{"compound": "Lu4ScGaAl2O12", "space_group": "R3", "method": "PBEsol", "remark": "doubtful: the cell and its end members may not have kept one structure", "energy of mixing from Lu2GaAlO6 and Lu2ScAlO6 in the R3 structure [meV/atom]": 2.015}